{"formula": "AlRhF₆", "sg": "No. 148", "xc": "GGA-PBEsol", "GH [GPa]": 47.43, "polycrystalline Young's modulus (Hill) [GPa]": 108.4, "highest Γ-point phonon frequency of the simulation cell [cm^-1]": 649.5, "mixing energy relative to RhF₃ and AlF₃ in the R3̄c structure [meV atom⁻¹]": 54.18, "VRH Poisson's ratio": 0.143, "polycrystalline longitudinal sound velocity [km s⁻¹]": 5.016}
{"formula": "Zr₃S₃SeTe₂", "sg": "No. 8", "xc": "r2SCAN+D3(BJ)", "min. optical phonon freq. at Γ (imag. as negative) [cm^-1]": 45.24}